formula; method; remark; bond strength (BDE, 0 K) [eV]
gas-phase dissociation Hf(CH2tBu)Cl3 → Hf(CH2tBu)Cl2 + Cl; r2SCAN-D4//ωB97X-D3(BJ); not checked against measurements; 5.39
gas-phase dissociation SiH(NMe2)3 → SiH(NMe2)2 + NMe2; B2GP-PLYP-D3(BJ)//ωB97X-D3(BJ); not checked against measurements; 4.11
removal of one oxygen atom from an isolated Co(O)H2 molecule to leave CoH2; ωB97M-V//ωB97X-D3(BJ); "not checked against measurements; unsure, as CCSD(T) disagrees; the double hybrid and the other functionals disagree; a species has a lower, rearranged form; the neutral has a lower form"; 2.68
TiF(OH)3 → TiF(OH)2 + OH (gas phase); CCSD(T)//ωB97X-D3(BJ); not checked against measurements; 4.59